Formula	System	Method	Remark	Result
reaction Ru(C6H6)(chd)* + O* → Ru(C6H6)* + cyclo[CH(O)CH2CH2CHCHCH]* on Ru(10-11)	chd: 1,3-cyclohexadiene	rev-vdW-DF2	this method puts whole depositions too far uphill; an adsorbate's ring lies on the surface, and has nearly left its metal	ΔrE for separately adsorbed species -2.09 eV
BH2Cl(ads) → BH2(ads) + Cl(ads) on the Rh(100) surface	-	rev-vdW-DF2	not checked against measurements	ΔrE for separately adsorbed species -1.20 eV
α-cristobalite SiO2(101) with a single-silanol density of 4.9 nm⁻²	reaction B-O-H* + InMe3 → B-O-InMe2* + CH4 (next cycle's ligand exchange; following O-H* + BCl3 → O-BCl2* + HCl and then O-BCl2* + H2O → O-BCl(OH)* + HCl and then O-BCl(OH)* + H2O → O-B(OH)2* + HCl; the grafted B is bonded to one O of the surface), computational cell spanning 1.63 nm^2	RPBE//r²SCAN+rVV10	not checked against measurements; other bonds change too	overall reaction energy ΔE (isolated reactants → isolated products) -1.01 eV; reaction energy from isolated reactants to adsorbed products (before desorption) -0.90 eV; desorption energy E_des of the gaseous product -0.11 eV
F-terminated Si0.5Ge0.5(100)-(2×1) with one F per dimer atom	etch step (*Si)GeF3 + *Ge-F → *Si + *Ge + GeF4(g) (GeF4 leaving, with a neighbour's F; once the site has reacted with 2 F2), at the Ge that starts bonded to F at 1.70, F at 1.76, F at 1.76, F at 2.27 and Si at 2.37 Å, whose 2.37 Å bond breaks, 1.22 nm² cell	r²SCAN+rVV10	not checked against measurements; may include the relief of strain in an etched pit; one random arrangement of the alloy	E(adsorbed products) − E(reactants), before desorption 1.23 eV
N2H4* → NH2NH* + H* on Ir(111) already carrying 7.8 × 10¹⁴ Cl adatoms/cm²	periodic surface cell of 1.03 square nanometres	rev-vdW-DF2	not checked against measurements; the layer rearranges into a higher form than its reference, and a lower one may exist; the search may have missed a lower arrangement of the layer	ΔrE for separately adsorbed species 0.82 eV
Co(0001) whose terrace holds 1.2 F atoms per nm²	etch step *Co + *F → CoF(g) (the Co is an adatom, and takes F from the terrace), in-plane supercell area: 0.84 nm2	rev-vdW-DF2//r²SCAN+rVV10	not checked against measurements	energy of reaction to the adsorbed products, desorption energy not included 0.00 eV
a-SiOCN (11 at.% H, Si40O40N18C10H14 supercell)	reaction Si-O + HBr → Si-Br + H-O of one molecule with one Si-O bond, one representative site, d(Si–O) = 1.62 Å, ∠Si–O–Si = 120°, attacked Si bound to 3 O + 1 N, leaving O to 2 Si	r²SCAN on r²SCAN+rVV10 geometries	the same calculation in r2SCAN+rVV10 missed its lab check on reaction energies; the glass is a bond-switching model; the attacked bond doesn't fully break	ΔEr with respect to the isolated gas molecule and the empty glass host (exothermic if < 0) 1.94 eV
the reaction SiH2Cl2* → SiHCl2* + H* on Ni-terminated δ-Ni2Si(100) (axes b < a < c) precovered with 5.7 Cl per nm²	1.05 nm² cell	RPBE//rev-vdW-DF2	not checked against measurements; the layer rearranges into a higher form than its reference, and a lower one may exist	ΔrE for separately adsorbed species -0.09 eV